free pair of neutral rhenium and osmium atoms, lowest state found, E(AB) − E(A) − E(B) by scalar-relativistic CCSD(T) (remark: not checked against measurements) -> interaction potential at an internuclear distance of 0.45 Å 7506.9 eV, interaction potential at an internuclear distance of 0.5 Å 5280.0 eV